Compound  Symmetry  Method  V/N [Å^3/atom]
tetragonal Hf2ZrTa3Cu2  I4mm  BEEF-vdW  18.5